Simulation summary

CuZn2AlS4 in I-42m, at 600 K / r2SCAN / frequency below which heat is carried in 100 nm grains (50%) 52 cm-1 / frequency below which heat is carried in 100 nm grains (90%) 102 cm-1
Eu(SeO<sub>3</sub>)Cl in Pnma, no. 62, at a temperature of 300 K / r2SCAN / frequency below which heat is carried in 100 nm grains (50%) 39 cm-1 / frequency below which heat is carried in 100 nm grains (90%) 159 cm-1